Q: What does PBE0@PBE give for the Li4PCl (11-20) surface in R-3m (d_slab = 6.3 Å)?
A: The electron affinity is 2.21 eV.

Q: What does PBE+D3(BJ) give for a freestanding sheet of NbOI2 in C2 (2 monolayers)?
A: The electron affinity is 4.45 eV.

Q: What does PBE+D3(BJ) give for the AgLaO2 (11-20) surface in P6_3/mmc (d_slab = 7.7 Å)?
A: The electron affinity is 1.57 eV.

Task: estimate the PBE+D3(BJ) result for a sheet of α-PtO2 in P-3m1 (1 layer).
Answer: electron affinity 5.30 eV

Task: estimate the PBE result for the (010) surface of SnSiO4 in Cmmm (12.9 Å film).
Answer: electron affinity 5.70 eV

Task: estimate the r²SCAN result for the TaAgO3 (11-20) surface in R-3c (d_slab = 8.2 Å).
Answer: electron affinity 3.79 eV

Task: estimate the LDA result for a sheet of InTe in R3m (2 layers) (remark: doubtful).
Answer: electron affinity 4.14 eV

Measurements on SiO2 (amorphous) find an electron affinity of 0.9 eV (300 K, approximate).
Task: estimate the LAK result for the (10-10) surface of alpha-quartz SiO2 in P3221 (7.1 Å film) (remark: doubtful: the cell's symmetry or starting geometry may have kept it from a lower structure).
Answer: electron affinity 5.06 eV

Task: estimate the HSE06 result for the (11-20) surface of InAlSb2 in P3m1 (9.1 Å film).
Answer: electron affinity 3.68 eV

Task: estimate the r²SCAN result for the scheelite-type VYO4 (001) surface (d_slab = 11.1 Å).
Answer: electron affinity 4.50 eV

Q: What does PBEsol give for a freestanding sheet of InS?
A: The electron affinity is 3.83 eV.

As measured, PbSe (Fm-3m) has an electron affinity of 4.2 eV.
Task: estimate the PBEsol result for the rock-salt PbSe (001) surface in Fm-3m (d_slab = 12.3 Å).
Answer: electron affinity 3.61 eV